Q: What does r2SCANh give for Ac$_{2}$ThN$_{2}$H$_{4}$ in #119?
A: The volume is 17 Å³ per atom.

Q: What does r2SCAN+rVV10 give for VTcI$_{6}$ in #84?
A: The maximum local magnetic moment is 2.35 μB, the net magnetization is 0.00 T and the E(lowest non-FM order) − E(FM) is -151 meV per magnetic atom.